MgAu6Sb (space group P4/mmm) was studied in DFT (r2SCAN), where its average imaginary part of the interband relative permittivity (800–2500 nm) equals 49.
Within DFT (r2SCAN), Ti2AlSi3 (space group Amm2) is found to have an average imaginary part of the interband relative permittivity (800–2500 nm) of 28.
Within DFT (r2SCAN), CaNbRh2 (space group P4/mmm) is found to have an average imaginary part of the interband relative permittivity (800–2500 nm) of 28.
Within DFT (r2SCAN), Ti2CuGa2 (space group P4/mbm) is found to have an average imaginary part of the interband relative permittivity (800–2500 nm) of 32.